With GGA-PBE, we obtain for silicon (Si) (I-43m) (at 1.5 gigapascals) a lattice parameter along the a axis of 10.04 Å, a ρ of 2.119 g/cc, a mean nearest-neighbour distance of 2.342 Å, a minimum distance from Si to its nearest neighbors of 2.335 Å, a maximum first-shell bond length around silicon of 2.402 Å and a dilatation ΔV/V of -1.791 %. Experimentally, Si (Fd-3m) at ambient pressure has a density of 2.3 g/cm³ (298 K, rounded value). With GGA-PBEsol, we obtain for Al2NAs (Pm) a ρ of 3.753 g/cc, a mean nearest-neighbour distance of 2.066 Å, a lattice parameter along the a axis of 6.115 Å, a lattice constant b of 3.528 Å, a unit cell dimension c of 11.72 Å and a β angle of the conventional unit cell of 90.25 °. With DFT-LDA, we obtain for In4CdAs4S (R3m) ((10-10) biaxial strain, ε = +1.5%) a strain energy of 3.790 meV per atom and an average in-plane stress (σ_xx + σ_yy)/2 (tensile > 0) of 1.509 GPa. With GGA-PBEsol, we obtain for IrTiO4 (P2_1/c) (under uniaxial strain of -1.5% in the [001] direction, other dimensions fixed) a mean nearest-neighbour distance of 1.933 Å, a minimum distance from O to its nearest neighbors of 1.928 Å and a maximum first-shell bond length around oxygen of 2.010 Å. Calculations on AgCoO2 (R-3m) with HSE yield a calculated lowest direct bandgap of 3.457 eV. Calculations on PbCdSe2 (Pmn21) with GGA-PBEsol yield a cell volume per atom of 26 Å^3/atom. With r2SCAN+rVV10, we obtain for a 2D sheet of ZrHf2S2Se4 (remark: doubtful) an average electron effective mass of 0.44 mₑ. Calculations on Fe6PtNi (P-6m2) with EAM (force field) yield a VRH shear modulus G of 33.91 GPa, a Hill-averaged Young's modulus of 94.24 GPa, an elastic stiffness c11 of 185.7 GPa, an elastic stiffness c12 of 152.5 GPa, an elastic stiffness c13 of 84.81 GPa and an elastic stiffness c33 of 266.5 GPa. Calculations on Ru3W (R-3m) with GGA-PBEsol yield a cell volume per atom of 14 Å^3/atom. Calculations on GaNiPtMn (F-43m) with r²SCAN yield a magnetic moment per atom of 1.2 μ_B/atom. With r²SCAN, we obtain for PbP (P4/mmm) a DOS within ~0.2 eV of E_F of 0.513 states/eV per atom. With GGA-PBEsol, we obtain for InAsS2 (P-6m2) a ρ of 4.835 g/cc, a mean nearest-neighbour distance of 2.582 Å, a lattice parameter along the a axis of 3.427 Å, a unit cell dimension c of 8.570 Å and a mean As-site bond distance (CN = 6) of 2.552 Å.